TiNbMoCo (Imm2), (100) slab, 6.4 Å thick layer / MACE-MPA-0 (machine-learned potential) / surface energy per unit area 2.3 J/m^2
IrAsTe (P213), (001) slab, 15.4 Å thick layer / mBEEF (remark: doubtful: it includes the strain energy of another functional's geometry) / surface energy per unit area 1.1 J/m^2
Sr3BiS4 (I4/mmm), (100) slab, 9.0 Å thick layer / HSE06 (remark: doubtful: it includes the strain energy of another functional's geometry) / surface energy per unit area 0.3 J/m^2
Y3AuAl3Si2 (P-62m), (10-10) slab, 12.0 Å thick layer / LDA (remark: doubtful: it includes the strain energy of another functional's geometry) / surface energy per unit area 1.3 J/m^2
Al5As3Sb2 (R3m), (11-20) slab, 4.1 Å thick layer / HISS+SOC (remark: doubtful: it includes the strain energy of another functional's geometry) / surface energy per unit area 0.6 J/m^2
In2B2PAs3 (Cm), (010) slab, 5.6 Å thick layer / HSE06 (remark: doubtful: it includes the strain energy of another functional's geometry) / surface energy per unit area 0.3 J/m^2
L21 VNi2Al, (110) slab, 6.1 Å thick layer / HSE06 (remark: doubtful: it includes the strain energy of another functional's geometry) / surface energy per unit area 2.2 J/m^2
MgScNi (Cmcm), (001) slab, 9.4 Å thick layer / HSEsol (remark: doubtful: it includes the strain energy of another functional's geometry) / surface energy per unit area 1.4 J/m^2
Pd2AuBi (Fm-3m), (110) slab, 9.3 Å thick layer / HISS (remark: doubtful: it includes the strain energy of another functional's geometry) / surface energy per unit area 0.9 J/m^2
Zr6RuIn (R-3), (10-10) slab, 11.7 Å thick layer / GAM (remark: doubtful: it includes the strain energy of another functional's geometry) / surface energy per unit area 2.0 J/m^2
Hf4Ru3Ir (I4/mmm), (100) slab, 11.4 Å thick layer / HSE06 (remark: doubtful: it includes the strain energy of another functional's geometry) / surface energy per unit area 2.2 J/m^2
Ta7Ir6 (R-3m), (10-11) slab, 8.9 Å thick layer / r2SCAN / surface energy per unit area 2.9 J/m^2
KRhSe2 (R3m), (11-20) slab, 9.6 Å thick layer / r2SCAN+D3(BJ) / surface energy per unit area 0.9 J/m^2
Ca2ZnNAs (P21/m), (010) surface, 7.6 Å film / r2SCAN / surface energy per unit area 1.1 J/m^2
Hf2NbAl (Cmcm), (010) slab, 14.8 Å thick layer / r2SCAN / surface energy per unit area 2.2 J/m^2
SrRhF6 (R-3m), (11-20) slab, 7.2 Å thick layer / PBEsol / surface energy per unit area 0.2 J/m^2